ordered TlCl₀.₅I₀.₅ (Amm2)
functional: rev-vdW-DF2
volume: 36 Å³ per atom